Relaxed structures from a DFT study of P on S's site in Zn4SeS3 (P-43m)

They can include metastable forms and reference structures, such as a clean host or a free molecule. Learned potentials proposed many of the starting structures, and made any amorphous part.

A periodic cell (PS17Se6Zn24, charge +1, net moment 2 μB), relaxed in HSE06:
48
Lattice="-5.4591 -5.4591 5.4591 -5.4591 5.4591 5.4591 -5.4591 0 -10.9182" pbc="T T T"
Zn -6.875 -1.389 -9.495
Zn -7.039 1.395 -6.848
Se -5.437 0.088 -5.556
S -8.111 -2.719 -5.493
Se -10.936 -5.372 -5.373
Se -10.949 -0.074 -5.389
S -8.262 2.74 -5.436
Zn -9.337 -4.061 -4.073
Zn -6.794 -1.363 -4.114
Zn -9.551 1.379 -4.035
S -8.12 0.02 -2.775
P -10.917 -2.742 -2.741
S -2.727 -0.004 -2.734
S -10.916 2.739 -2.735
Zn -9.322 -1.382 -1.399
Zn -4.048 -1.416 -1.414
Zn -12.283 1.379 -1.435
Zn -6.83 1.422 -1.399
Zn -9.498 4.069 -1.432
Se -10.885 -0.073 -0.078
S -8.123 -2.752 -0.002
Se -5.466 -0.022 -0.022
S -8.196 2.731 -0.024
Zn -9.49 -4.054 1.39
Zn -12.288 -1.436 1.368
Zn -6.837 -1.394 1.414
Zn -9.495 1.374 1.366
Zn -4.124 1.396 1.402
Zn -6.867 4.042 1.406
S -10.901 -2.74 2.702
S -5.473 -2.738 2.748
S -13.568 -0.021 2.718
S -8.188 -0.012 2.725
S -2.805 -0.018 2.731
S -10.896 2.728 2.673
S -5.479 2.727 2.777
Zn -9.539 -1.393 4.037
Zn -12.251 1.393 4.047
Zn -6.884 -4.052 4.062
Zn -4.086 -1.435 4.084
Zn -6.88 1.373 4.085
Zn -4.121 4.098 4.103
S -8.252 -2.749 5.45
Se -10.91 -0.022 5.472
S -8.178 2.733 5.474
Zn -9.546 1.424 6.848
Zn -7.054 -1.384 6.855
S -8.256 0.024 8.223

A periodic cell (PS17Se6Zn24, net moment 1 μB), relaxed in HSE06:
48
Lattice="-5.4591 -5.4591 5.4591 -5.4591 5.4591 5.4591 -5.4591 0 -10.9182" pbc="T T T"
Zn -6.854 -1.38 -9.515
S -8.188 0.023 -8.185
Zn -9.508 -1.393 -6.859
Zn -6.928 1.494 -6.832
Se -10.913 -5.442 -5.453
S -8.123 -2.714 -5.518
Se -5.461 0.048 -5.508
Se -10.931 -0.052 -5.423
S -8.25 2.751 -5.413
Zn -9.47 -3.986 -4.118
Zn -6.842 -1.377 -4.081
Zn -9.537 1.368 -4.034
P -10.88 -2.727 -2.739
S -8.19 -0.028 -2.723
S -2.73 -0.016 -2.737
S -10.915 2.734 -2.736
S -5.473 2.721 -2.745
Zn -6.847 -4.063 -1.409
Zn -4.059 -1.404 -1.396
Zn -12.286 1.368 -1.427
Zn -6.865 1.392 -1.407
Zn -9.513 4.08 -1.421
Zn -9.471 -1.476 -1.344
Se -10.896 -0.018 -0.009
Se -5.465 -0.005 -0.006
S -8.19 2.737 -0.016
S -8.13 -2.755 0.052
Zn -9.515 -4.067 1.4
Zn -12.318 -1.386 1.393
Zn -6.833 -1.39 1.426
Zn -9.515 1.405 1.385
Zn -4.076 1.39 1.393
Zn -6.854 4.052 1.392
S -5.44 -2.736 2.737
S -13.646 0.022 2.709
S -8.186 0.01 2.728
S -10.912 2.737 2.713
S -5.468 2.716 2.738
Zn -6.855 -4.075 4.047
Zn -9.544 -1.39 4.027
Zn -6.857 1.386 4.084
Zn -4.08 4.071 4.058
S -8.246 -2.764 5.397
Se -10.915 -0.002 5.453
S -8.183 2.732 5.468
Zn -6.936 -1.497 6.822
Zn -9.514 1.391 6.857
S -8.186 -0.024 8.178

A periodic cell (PS17Se6Zn24, charge -1), relaxed in HSE06:
48
Lattice="-5.4591 -5.4591 5.4591 -5.4591 5.4591 5.4591 -5.4591 0 -10.9182" pbc="T T T"
Zn -6.851 -1.389 -9.521
Zn -6.811 1.43 -6.906
Zn -9.515 -1.407 -6.844
S -8.18 -2.747 -5.468
S -8.192 2.712 -5.459
Se -5.472 -0.025 -5.445
Zn -6.883 -1.407 -4.051
Zn -9.514 1.395 -4.062
Zn -9.564 -4.027 -4.024
Zn -12.268 -1.438 -4.025
P -10.916 -2.734 -2.734
S -5.47 -2.732 -2.715
S -8.182 0.014 -2.718
S -2.729 -0.01 -2.734
S -10.918 2.725 -2.734
Zn -6.889 -4.064 -1.4
Zn -14.952 -1.41 -1.415
Zn -9.565 -1.438 -1.441
Zn -4.065 -1.399 -1.4
Zn -12.319 1.393 -1.406
Zn -6.853 1.407 -1.414
Zn -9.523 4.069 -1.406
S -8.182 -2.722 0.016
Se -10.906 0.015 0.008
Se -5.459 0.004 0.002
S -8.183 2.732 -0.003
Zn -9.519 -4.071 1.38
Zn -12.321 -1.404 1.377
Zn -6.86 -1.404 1.407
Zn -9.53 1.416 1.401
Zn -4.027 1.395 1.392
Zn -6.851 4.062 1.391
S -10.91 -2.731 2.713
S -5.466 -2.732 2.736
S -13.638 -0.021 2.717
S -8.188 0.015 2.725
S -2.739 -0.024 2.733
S -5.446 2.729 2.704
Zn -9.516 -1.404 4.043
Zn -6.844 1.414 4.049
Zn -6.859 -4.07 4.072
S -8.194 -2.72 5.436
Se -10.915 0.003 5.447
Se -5.467 0.014 5.443
Se -5.442 5.434 5.434
S -8.189 2.732 5.451
Zn -9.521 1.407 6.864
S -8.194 0.011 8.167

A periodic cell (PS17Se6Zn24, net moment 1 μB), relaxed in HSE06:
48
Lattice="-5.4591 -5.4591 5.4591 -5.4591 5.4591 5.4591 -5.4591 0 -10.9182" pbc="T T T"
Zn -6.85 -1.39 -9.522
Zn -9.509 -1.412 -6.852
Zn -6.952 1.471 -6.881
S -8.13 -2.722 -5.505
Se -5.459 0.064 -5.535
Se -10.925 -0.074 -5.398
S -8.234 2.742 -5.435
Zn -9.483 -4.023 -4.107
Zn -6.844 -1.367 -4.091
Zn -9.524 1.375 -4.035
P -10.835 -2.729 -2.74
S -5.457 -2.707 -2.745
S -8.169 -0.006 -2.727
S -2.735 -0.009 -2.738
S -10.91 2.733 -2.738
S -5.46 2.72 -2.747
Zn -6.854 -4.057 -1.413
Zn -9.486 -1.436 -1.366
Zn -4.056 -1.403 -1.397
Zn -12.281 1.376 -1.418
Zn -6.857 1.405 -1.404
Zn -9.503 4.078 -1.427
S -8.141 -2.739 0.032
Se -10.888 0.003 0.006
Se -5.47 -0.01 -0.009
S -8.188 2.741 -0.012
Zn -9.509 -4.06 1.388
Zn -12.303 -1.393 1.384
Zn -6.843 -1.393 1.421
Zn -9.512 1.416 1.401
Zn -4.085 1.383 1.39
Zn -6.855 4.052 1.4
S -5.452 -2.734 2.739
S -13.63 0.005 2.703
S -8.186 0.009 2.736
S -2.747 0 2.722
S -5.47 2.703 2.739
Zn -9.541 -1.391 4.035
Zn -6.859 -4.076 4.052
Zn -6.855 1.371 4.095
Zn -4.085 4.059 4.056
S -8.238 -2.762 5.418
Se -10.919 -0.002 5.457
S -8.185 2.723 5.468
Zn -6.959 -1.484 6.866
Zn -9.522 1.396 6.861
S -8.199 -0.01 8.193
Se -10.916 -0.001 10.91

A periodic cell (PS17Se6Zn24, charge +1), relaxed in HSE06:
48
Lattice="-5.4591 -5.4591 5.4591 -5.4591 5.4591 5.4591 -5.4591 0 -10.9182" pbc="T T T"
Zn -6.968 -1.353 -9.407
Zn -6.894 1.268 -6.935
S -8.048 -2.695 -5.535
Se -5.402 0.021 -5.488
S -8.165 2.683 -5.491
Se -11.156 -4.94 -4.926
Zn -6.743 -1.384 -4.098
Zn -9.555 1.399 -4.098
Zn -9.035 -3.92 -3.91
P -11.151 -3.251 -3.255
S -8.126 0.026 -2.816
S -10.886 2.776 -2.779
S -13.621 0.008 -2.742
S -2.721 -0.009 -2.698
Zn -14.76 -1.578 -1.591
Zn -12.231 1.405 -1.477
Zn -4.056 -1.397 -1.373
Zn -6.829 1.427 -1.416
Zn -9.488 4.066 -1.414
Zn -9.156 -1.183 -1.208
Se -10.887 -0.035 -0.071
S -8.121 -2.773 0.017
Se -5.509 -0.029 -0.009
S -8.168 2.736 -0.016
Zn -12.259 -1.461 1.331
Zn -9.494 -4.077 1.416
Zn -9.497 1.403 1.368
Zn -4.156 1.383 1.412
Zn -6.871 4.087 1.393
Zn -6.831 -1.415 1.463
S -10.906 -2.742 2.69
S -8.194 0.021 2.72
S -10.872 2.729 2.718
S -5.507 -2.794 2.788
S -13.481 -0.084 2.755
S -2.933 -0.061 2.797
S -5.507 2.77 2.781
Zn -9.591 -1.338 3.997
Zn -6.998 -3.994 4.12
Zn -4.166 -1.469 4.145
Zn -12.225 1.397 4.065
Zn -6.892 1.402 4.1
S -8.397 -2.696 5.422
Se -10.901 0.017 5.494
Se -5.518 -0.004 5.486
S -8.179 2.759 5.5
Zn -6.934 -1.478 6.762
Zn -9.527 1.425 6.884

A periodic cell (PS17Se6Zn24, charge +3), relaxed in DD-RSH-CAM:
48
Lattice="-5.4591 -5.4591 5.4591 -5.4591 5.4591 5.4591 -5.4591 0 -10.9182" pbc="T T T"
Zn -7.238 1.221 -7.094
S -7.996 -2.596 -5.649
S -8.233 2.654 -5.587
Se -10.878 0.001 -5.481
Se -5.331 0.306 -5.439
Zn -9.147 -4.235 -4.653
Zn -9.509 1.368 -4.054
Zn -6.986 -1.438 -3.935
S -5.441 -2.66 -2.784
S -10.84 2.8 -2.801
S -8.31 -0.082 -2.678
S -2.676 -0.067 -2.67
S -5.502 2.7 -2.681
S -8.724 -4.821 -2.459
P -10.394 -3.698 -1.757
Zn -12.203 1.398 -1.58
Zn -4.042 -1.405 -1.363
Zn -6.947 1.353 -1.401
Zn -6.786 -3.821 -1.273
Zn -9.601 4.025 -1.311
Zn -9.423 -1.476 -1.121
Se -5.492 0.009 -0.068
Se -10.97 0.03 0.005
S -8.216 2.752 -0.027
S -8.015 -2.631 0.276
Zn -12.011 -1.816 1.033
Zn -4.147 1.445 1.278
Zn -9.502 1.412 1.403
Zn -6.864 4.079 1.358
Zn -9.315 -3.971 1.635
Zn -6.72 -1.238 1.561
S -2.902 -0.128 2.507
S -5.445 -2.763 2.745
S -5.478 2.727 2.662
S -8.201 0.063 2.755
Zn -6.842 -4.057 4.028
Zn -4.112 -1.423 4.006
Zn -9.56 -1.342 4.004
Zn -6.839 1.44 4.037
Zn -4.122 4.048 3.96
S -8.228 -2.741 5.371
Se -10.965 0.02 5.398
S -8.183 2.692 5.446
Se -5.458 5.445 5.419
Zn -7.202 -1.094 6.504
Zn -9.572 1.417 6.81
Zn -6.855 4.016 6.792
S -8.215 0.027 8.183

A periodic cell (PS17Se6Zn24, charge +2, net moment 1 μB), relaxed in DD-RSH-CAM:
48
Lattice="-5.4591 -5.4591 5.4591 -5.4591 5.4591 5.4591 -5.4591 0 -10.9182" pbc="T T T"
Zn -7.07 1.277 -6.892
S -7.981 -2.654 -5.574
Se -5.387 0.117 -5.61
S -8.205 2.723 -5.471
Se -10.976 -0.092 -5.357
Se -11.1 -4.998 -4.955
Zn -6.69 -1.314 -4.145
Zn -9.553 1.385 -4.077
Zn -8.888 -3.951 -3.988
P -11.078 -3.366 -3.354
S -8.101 0.034 -2.842
S -10.875 2.794 -2.802
S -13.668 0.028 -2.675
S -2.739 -0.027 -2.704
Zn -12.182 1.408 -1.49
Zn -4.074 -1.41 -1.379
Zn -6.824 1.437 -1.422
Zn -9.465 4.071 -1.445
Zn -9.095 -1.159 -1.199
Se -10.863 -0.049 -0.091
S -8.102 -2.785 0.005
Se -5.522 -0.035 -0.009
S -8.184 2.73 -0.03
Zn -12.21 -1.473 1.328
Zn -9.475 -4.072 1.397
Zn -9.491 1.391 1.37
Zn -4.229 1.39 1.426
Zn -6.889 4.066 1.39
Zn -6.832 -1.43 1.464
Zn -1.547 -1.395 1.512
S -10.875 -2.762 2.688
S -13.431 -0.091 2.747
S -8.183 0.001 2.728
S -10.877 2.742 2.675
S -5.515 -2.807 2.805
S -2.972 -0.065 2.767
S -5.549 2.76 2.826
Zn -3.946 3.935 3.939
Zn -9.589 -1.342 3.997
Zn -7.027 -4.008 4.087
Zn -4.168 -1.5 4.148
Zn -6.901 1.348 4.139
Zn -12.185 1.402 4.063
S -8.408 -2.739 5.445
Se -10.895 -0.006 5.507
S -8.198 2.741 5.497
Zn -7.122 -1.397 6.772
Zn -9.547 1.424 6.883

A periodic cell (PS17Se6Zn24, charge +1, net moment 2 μB), relaxed in DD-RSH-CAM:
48
Lattice="-5.4591 -5.4591 5.4591 -5.4591 5.4591 5.4591 -5.4591 0 -10.9182" pbc="T T T"
Zn -6.876 -1.387 -9.494
Zn -7.071 1.387 -6.838
Se -5.436 0.103 -5.571
S -8.098 -2.712 -5.496
Se -10.937 -5.357 -5.357
Se -10.954 -0.084 -5.379
S -8.276 2.747 -5.432
Zn -9.304 -4.069 -4.084
Zn -6.778 -1.352 -4.122
Zn -9.557 1.378 -4.034
S -8.11 0.026 -2.783
P -10.917 -2.741 -2.741
S -2.727 -0.007 -2.733
S -10.916 2.743 -2.734
Zn -9.291 -1.372 -1.391
Zn -4.047 -1.422 -1.416
Zn -12.277 1.378 -1.436
Zn -6.83 1.427 -1.4
Zn -9.498 4.071 -1.433
Se -10.88 -0.082 -0.088
S -8.114 -2.757 0.003
Se -5.47 -0.027 -0.027
S -8.201 2.729 -0.024
Zn -9.489 -4.057 1.39
Zn -12.282 -1.441 1.364
Zn -6.837 -1.394 1.418
Zn -9.502 1.366 1.361
Zn -4.132 1.395 1.401
Zn -6.869 4.036 1.407
S -10.898 -2.741 2.699
S -13.555 -0.026 2.72
S -8.188 -0.009 2.725
S -2.819 -0.023 2.73
S -10.896 2.727 2.669
S -5.477 -2.739 2.751
S -5.479 2.727 2.782
Zn -9.539 -1.393 4.032
Zn -12.243 1.393 4.048
Zn -6.885 -4.055 4.062
Zn -4.092 -1.44 4.088
Zn -6.873 1.366 4.091
Zn -4.137 4.108 4.112
S -8.261 -2.754 5.446
Se -10.905 -0.026 5.477
S -8.173 2.731 5.474
Zn -7.085 -1.373 6.847
Zn -9.546 1.429 6.849
S -8.266 0.029 8.232

A periodic cell (PS17Se6Zn24, net moment 1 μB), relaxed in DD-RSH-CAM:
48
Lattice="-5.4591 -5.4591 5.4591 -5.4591 5.4591 5.4591 -5.4591 0 -10.9182" pbc="T T T"
Zn -6.855 -1.381 -9.515
S -8.187 0.024 -8.185
Zn -9.508 -1.391 -6.86
Zn -6.944 1.494 -6.82
Se -10.914 -5.442 -5.451
S -8.113 -2.706 -5.527
Se -5.462 0.052 -5.514
Se -10.934 -0.056 -5.418
S -8.26 2.758 -5.404
Zn -9.455 -3.991 -4.136
Zn -6.838 -1.373 -4.083
Zn -9.54 1.365 -4.031
P -10.875 -2.727 -2.739
S -8.189 -0.03 -2.721
S -2.73 -0.018 -2.737
S -10.915 2.736 -2.736
S -5.475 2.72 -2.746
Zn -6.844 -4.064 -1.409
Zn -4.06 -1.405 -1.396
Zn -12.283 1.365 -1.43
Zn -6.865 1.392 -1.406
Zn -9.513 4.079 -1.42
Zn -9.454 -1.472 -1.326
Se -10.895 -0.017 -0.009
Se -5.465 -0.005 -0.007
S -8.189 2.738 -0.016
S -8.119 -2.763 0.062
Zn -9.516 -4.07 1.402
Zn -12.318 -1.384 1.394
Zn -6.83 -1.387 1.43
Zn -9.515 1.405 1.385
Zn -4.079 1.388 1.393
Zn -6.853 4.051 1.392
S -5.439 -2.737 2.738
S -13.647 0.023 2.709
S -8.186 0.014 2.729
S -10.912 2.738 2.712
S -5.468 2.715 2.739
Zn -6.854 -4.078 4.045
Zn -9.548 -1.386 4.023
Zn -6.855 1.385 4.087
Zn -4.082 4.073 4.058
S -8.257 -2.772 5.386
Se -10.915 -0.002 5.455
S -8.183 2.732 5.467
Zn -6.953 -1.498 6.809
Zn -9.514 1.391 6.856
S -8.186 -0.025 8.177

A periodic cell (PS17Se6Zn24, charge -1), relaxed in DD-RSH-CAM:
48
Lattice="-5.4591 -5.4591 5.4591 -5.4591 5.4591 5.4591 -5.4591 0 -10.9182" pbc="T T T"
Zn -6.85 -1.386 -9.524
Zn -6.819 1.416 -6.891
Zn -9.521 -1.407 -6.836
S -8.176 -2.753 -5.479
S -8.2 2.708 -5.45
Se -5.476 -0.036 -5.435
Zn -6.89 -1.413 -4.051
Zn -9.522 1.384 -4.061
Zn -9.556 -4.041 -4.035
Zn -12.277 -1.428 -4.037
P -10.918 -2.736 -2.734
S -5.472 -2.728 -2.71
S -8.173 0.019 -2.712
S -2.728 -0.006 -2.735
S -10.916 2.729 -2.736
Zn -6.892 -4.067 -1.401
Zn -14.946 -1.412 -1.417
Zn -9.557 -1.429 -1.431
Zn -4.065 -1.395 -1.399
Zn -12.31 1.385 -1.408
Zn -6.848 1.411 -1.405
Zn -9.525 4.073 -1.404
S -8.172 -2.719 0.021
Se -10.901 0.02 0.015
Se -5.455 0.006 0.001
S -8.186 2.736 0
Zn -9.52 -4.073 1.373
Zn -12.312 -1.407 1.368
Zn -6.852 -1.395 1.407
Zn -9.53 1.418 1.405
Zn -4.025 1.392 1.39
Zn -6.849 4.065 1.391
S -10.907 -2.732 2.713
S -5.467 -2.732 2.738
S -13.631 -0.031 2.714
S -8.187 0.016 2.725
S -2.744 -0.03 2.734
S -5.444 2.728 2.701
Zn -9.523 -1.394 4.044
Zn -6.846 1.418 4.046
Zn -6.855 -4.074 4.077
S -8.201 -2.72 5.427
Se -10.92 0.008 5.448
Se -5.474 0.021 5.434
Se -5.44 5.425 5.428
S -8.19 2.734 5.452
Zn -9.527 1.409 6.857
S -8.199 0.02 8.164

A periodic cell (PS17Se6Zn24, net moment 1 μB), relaxed in DD-RSH-CAM:
48
Lattice="-5.4591 -5.4591 5.4591 -5.4591 5.4591 5.4591 -5.4591 0 -10.9182" pbc="T T T"
Zn -6.851 -1.391 -9.522
Zn -9.511 -1.412 -6.852
Zn -6.968 1.471 -6.877
S -8.122 -2.717 -5.51
Se -5.461 0.073 -5.544
Se -10.928 -0.082 -5.39
S -8.241 2.747 -5.428
Zn -9.467 -4.035 -4.125
Zn -6.838 -1.362 -4.096
Zn -9.526 1.372 -4.034
P -10.822 -2.729 -2.74
S -5.458 -2.706 -2.745
S -8.166 -0.005 -2.728
S -2.735 -0.012 -2.739
S -10.91 2.735 -2.738
S -5.461 2.719 -2.747
Zn -6.852 -4.057 -1.414
Zn -4.056 -1.404 -1.396
Zn -12.279 1.374 -1.421
Zn -6.858 1.406 -1.403
Zn -9.504 4.078 -1.426
Zn -9.47 -1.424 -1.348
S -8.134 -2.745 0.04
Se -10.888 0.007 0.01
Se -5.47 -0.01 -0.011
S -8.188 2.743 -0.011
Zn -9.51 -4.063 1.39
Zn -12.302 -1.393 1.384
Zn -6.841 -1.39 1.423
Zn -9.511 1.418 1.403
Zn -4.088 1.382 1.389
Zn -6.853 4.051 1.4
S -5.453 -2.734 2.74
S -13.628 0.003 2.705
S -8.184 0.011 2.737
S -2.75 -0.002 2.719
S -5.472 2.701 2.74
Zn -6.86 -4.078 4.05
Zn -9.544 -1.388 4.032
Zn -6.851 1.367 4.1
Zn -4.086 4.059 4.055
S -8.246 -2.767 5.41
Se -5.46 5.456 5.449
Se -10.919 -0.001 5.458
S -8.184 2.723 5.467
Zn -6.976 -1.485 6.862
Zn -9.523 1.397 6.86
S -8.202 -0.007 8.194

A periodic cell (PS17Se6Zn24, charge +1), relaxed in DD-RSH-CAM with forces of up to 0.15 eV/Å left:
48
Lattice="-5.4591 -5.4591 5.4591 -5.4591 5.4591 5.4591 -5.4591 0 -10.9182" pbc="T T T"
Zn -6.962 -1.345 -9.41
Zn -6.904 1.263 -6.927
S -8.036 -2.688 -5.546
Se -5.397 0.028 -5.489
S -8.17 2.688 -5.49
Se -11.132 -4.93 -4.915
Zn -6.738 -1.379 -4.101
Zn -9.555 1.4 -4.099
Zn -9.008 -3.923 -3.913
P -11.142 -3.251 -3.257
S -8.129 0.023 -2.823
S -10.882 2.782 -2.785
S -13.626 0.012 -2.736
S -2.715 -0.013 -2.692
Zn -14.785 -1.551 -1.563
Zn -12.224 1.405 -1.484
Zn -4.058 -1.398 -1.373
Zn -6.832 1.425 -1.421
Zn -9.489 4.064 -1.411
Zn -9.174 -1.206 -1.232
Se -10.889 -0.042 -0.08
S -8.125 -2.779 0.014
Se -5.514 -0.03 -0.01
S -8.169 2.73 -0.016
Zn -12.255 -1.464 1.328
Zn -9.488 -4.081 1.421
Zn -9.504 1.4 1.364
Zn -4.164 1.386 1.416
Zn -6.872 4.084 1.391
Zn -6.832 -1.422 1.461
S -10.903 -2.745 2.688
S -8.191 0.023 2.713
S -10.875 2.727 2.717
S -5.508 -2.803 2.789
S -13.471 -0.096 2.763
S -2.942 -0.064 2.797
S -5.511 2.778 2.789
Zn -9.595 -1.331 3.992
Zn -6.993 -4 4.129
Zn -12.222 1.394 4.069
Zn -6.894 1.402 4.099
Zn -4.173 -1.474 4.151
S -8.406 -2.696 5.421
Se -10.898 0.017 5.501
Se -5.52 0 5.488
S -8.175 2.764 5.499
Zn -6.946 -1.468 6.758
Zn -9.521 1.429 6.882
